DFT results

PBE0@PBE gives In<sub>3</sub>Ga<sub>3</sub>P<sub>5</sub>As (space group P3m1) (applied [1-100]–[0001] shear of +1.5%) a computed band gap of 1.41 eV.
HSE06@PBE predicts that Al<sub>2</sub>AsNO<sub>8</sub> (space group P222) has a computed band gap of 4.79 eV.